Calculated properties

Q: What does DFT-PBE give for Au5Bi (R32)?
A: The average volume per atom is 20 Å^3/atom.

Q: What does GFN1-xTB (tight binding) give for CuAgCl2 (P-4m2, no. 115) (remark: doubtful: it relaxed to a cell whose proportions differ from the given one's by over 8%)?
A: The average volume per atom is 24 Å^3/atom.

Q: What does rigid-ion Morse (force field) give for BaSrSnTiO6 (Pmmm)?
A: The average volume per atom is 13 Å^3/atom.

Q: What does mBJ give for BiScO3 (R3c, no. 161) ((0001) plane strained biaxially by -0.5%)?
A: The electron effective mass is 0.72 m_0.

Task: estimate the PET-OMat-S (machine-learned potential) result for Nb6InSn (Pm-3, no. 200).
Answer: softest optical mode frequency at q = 0 (negative if unstable) 65.49 1/cm

Q: What does SevenNet-l3i5 (machine-learned potential) give for YSc2AlN4 (Cm, no. 8) ((001) plane strained biaxially by +1%)?
A: The average volume per atom is 12 Å^3/atom.

Q: What does DFT (r2SCAN) give for PdRu3 (Pm-3m)?
A: The formation energy per atom is 0.3 eV per atom.

Q: What does MACE-MPA-0 (machine-learned potential) give for Ge5Si (P3m1, no. 156) ((11-20) plane strained biaxially by +1.5%)?
A: The total energy per atom referenced to zero strain is 4.886 meV per atom and the mean biaxial stress (tension positive) is 2.231 GPa.

Task: estimate the DFT-PBE result for YB6 (Pm-3m, no. 221) (remark: without LO-TO splitting).
Answer: highest optical phonon frequency at Γ 1331 1/cm

Q: What does DFT (LDA) give for a nanosheet of WReS4 (biaxial strain ε_∥ = +2%)?
A: The workfunction is 4.5 eV.

Q: What does DFT-PBE give for Sr6Ru2ZnO12 (C2/m, no. 12) (external pressure of 9 GPa)?
A: The average volume per atom is 13 Å^3/atom.

Task: estimate the DFT-PBEsol result for B2 RuAl (Pm-3m, no. 221).
Answer: N(E) within ~0.2 eV of E_F 0.779 states/eV per atom and mean Fermi velocity ⟨v_F⟩ 5.673 10⁵ m/s

Q: What does RPBE give for Ge4WSiO8 (P2/m, no. 10)?
A: The N(E) within ~0.4 eV of E_F is 0.176 states/eV per atom.

Q: What does DFT-PBE give for CoSn3 (P4_2/mnm, no. 136)?
A: The mass per unit volume is 7.571 g/cm^3, the avg. NN distance r_NN is 2.651 angstrom, the lattice constant a is 6.762 angstrom, the lattice parameter c is 7.963 angstrom and the mean distance between the Sn site and its first-shell neighbors is 2.996 angstrom.

Task: estimate the DFT-PBE result for ordered Al0.8In0.2N (R-3m, no. 166).
Answer: electron effective mass 0.48 m_0

Q: What does WC give for stannite Cu2FeSnS4?
A: The N(E) within ~0.2 eV of E_F is 0.365 states/eV per atom, the DOS spin polarization near E_F is -61.29 % and the largest atomic spin magnetic moment is 3.070 Bohr magnetons.